Simulation summary

| compound | space group | case | functional | remark | result |
|---|---|---|---|---|---|
| SiO2 | P41212 | α-cristobalite structure, in shear on (010) along [100], other stresses relaxed | GGA-PBEsol | not checked against measurements; in r2SCAN an instability sets in before the peak | engineering shear strain at peak shear stress 56 % |
| alpha-quartz GeO₂ | P3₁21, trigonal | Sᵢ migration, path: the lowest for long-range travel along one line, charge 0 | r²SCAN | not checked against measurements | migration energy ΔEm 1.03 eV |
| SiC | F4̄3m, cubic | in shear on (001) along [110], other stresses relaxed | r²SCAN | - | interatomic distance of the most elongated Si-C neighbor pair at 17.5% applied shear strain 2.019 Å; interatomic distance of the most elongated Si-C neighbor pair at 21% applied shear strain 2.059 Å; interatomic distance of the most elongated Si-C neighbor pair at 24.5% applied shear strain 2.111 Å; interatomic distance of the most elongated Si-C neighbor pair at 28% applied shear strain 2.196 Å; interatomic distance of the most elongated Si-C neighbor pair at 28.5% applied shear strain 2.208 Å; interatomic distance of the most elongated Si-C neighbor pair at 28.9% applied shear strain 2.228 Å |
| Si3Ge (P-4m2) with Sb on 1.56% of the Ge sites (1.9×10²⁰ cm⁻³) | - | ordered alloy, periodic array of neutral dopants, at the undoped r2SCAN lattice, no spin-orbit coupling | r²SCAN | the same calculation in HSE06 missed its lab check; the sampled k-points may miss some valleys | Fermi energy measured from the top of the valence band 0.758 eV; optical (conductivity) effective mass of electrons 0.450 m_e; unscreened plasma energy ħω_p 0.760 eV |
| one Sc atom on free-standing graphene with a six-atom hole (one ring) whose 6 rim atoms each carry one F | - | at the transition state for passing through | r²SCAN+rVV10 | - | normal distance to the central plane of the 2D layer 1.82 Å; atoms-in-molecules (AIM) charge on Sc 1.65 e; Hirshfeld moment on Sc 0.03 μB; N↑ − N↓ 0.87 μB; shortest Sc-C distance 2.00 Å; shortest Sc-F distance 2.01 Å |
| amorphous In-Ga-Zn oxide (In:Ga:Zn = 1:3:6) | - | O atom (bonded to 2 Ga and 1 Zn; 3.80 Å from the defect) at interstitial H (charge -1; as a hydroxyl; nearest metals Zn at 2.3 Å, Zn at 2.3 Å, Zn at 2.6 Å, Zn at 2.7 Å and In at 2.8 Å) | r²SCAN | not checked against measurements; a learned potential made the glass; metals trap two of the electrons, and in HSE06 such forms are almost never as stable as charge +1; without the cell's charged background, about 0.2 eV higher per unit of positive charge; with the core hole its sign may differ | initial-state O 1s core-level binding energy shift relative to the O average in the defect-free film -0.25 eV; initial-state O 1s core-level binding energy shift relative to the same atom in the defect-free structure -0.08 eV |
| Ga_i in amorphous Zr₄₁Si₁₁N₄₈ | - | relaxed from the largest voids, mean over sites | r²SCAN | a learned potential made the glass | Bader charge of Ga at rest -0.56 e; Bader volume of Ga at its equilibrium site 21.8 Å3; magnetic moment of Ga at rest 0 μB; nearest-neighbour distance from Ga at its equilibrium position 2.26 Å |
| amorphous GaZnO_x (Ga/Zn = 1/2) | - | O atom (bonded to 4 Zn; 3.93 Å from the defect) at interstitial H (charge -1; as H on metal; nearest metals Ga at 1.6 Å, Zn at 1.7 Å, Zn at 2.8 Å, Ga at 3.1 Å and Zn at 3.4 Å) | HSE06 on r²SCAN geometries | such values missed their lab check; a learned potential made the glass; usually not the lowest form at this charge; includes a lasting rearrangement of the glass | ¹⁷O NMR quadrupolar coupling parameter C_Q -1.37 MHz |
| hydroxylated monoclinic HfO2(-111), with 2.3 terminal OH and 2.3 bridging OH per nm² | - | reaction Co(CO)3(NO) → Co(CO)2(NO)* + CO (neutral ligand's displacement), 1.31 nm² cell | r²SCAN+rVV10 | - | Bader net atomic charge on the reacting O atom, transition state -1.36 e; Bader net atomic charge on the reacting Co atom, transition state 0.81 e; Bader net atomic charge on the reacting C atom, transition state 1.06 e |
| zinc-blende GaSb | F4̄3m, cubic | Ga–vacancy complex (Ga_{Sb}–V_{Sb}), in its lowest form at each charge | HSE06 | not checked against measurements | change in defect formation energy at -1.5% volumetric strain under hydrostatic deformation, charge state 0 -118 meV; change in defect formation energy at +1.5% volumetric strain under hydrostatic deformation, charge state 0 95 meV |
| zinc-blende AlAs | - | Be–O complex (Be_{Al}–O_{As}), charge 0, C3v symmetry, local vibrational mode: the 3rd highest of 7 | r²SCAN | may lie within the host's longitudinal optical band | change in harmonic vibrational frequency upon ¹⁸O labeling of the ¹⁶O atom of the defect -3.6 cm^-1 |
| tetragonal perovskite TiBaO₃ | - | Cd atom occupying a Ti lattice site | r²SCAN | the perfect host is probably unstable at 0 K | net atomic charge of Cd from Bader analysis, defect charge state 0 1.32 e; net atomic charge of Cd from Bader analysis, defect charge state -2 1.32 e |